Calculated properties

* m-zirconia, Y_{Zr}–Nb_{Zr} center, charge -1, spin 1/2, about C1 symmetry, nucleus: Zr with 7 O at 2.05 to 2.28 Å, 3.42 Å from the atom with the most spin: DD-PBE0 on HSE06 geometries (remark: not checked against measurements) ⁹¹Zr nuclear quadrupole coupling constant (NQCC) -23.3 MHz
* HfZrO4 (HZO) (Pc), Vac_{O}–Ga_{Hf} center, polar orthorhombic phase, Hf and Zr in alternate (001) planes, charge +2, spin 1/2, on the O site with 2 Hf and 1 Zr at a mean 2.11 Å, about C1 symmetry, nucleus: Zr with 7 O at 2.02 to 2.32 Å, 2.32 Å from the atom with the most spin: HSE06 hybrid DFT ⁹¹Zr nuclear quadrupole coupling constant (NQCC) -39.0 MHz, ηQ 0.38, N↑ − N↓ in the atom's Voronoi cell -0.011 electrons, l = 0 projected spin population in the atom's PAW sphere -0.002 electrons, Np↑ − Np↓ in the atom's PAW sphere -0.001 electrons, d-orbital spin population in the atom's PAW sphere -0.007 electrons